Simulation summary

- Li2CuAgGa4S8 (Amm2, orthorhombic): LDA (remark: doubtful: it includes the strain energy of another functional's geometry) ΔE_mix vs. I-42m LiCuGa2S4 and I-42m LiAgGa2S4 5.191 meV/atom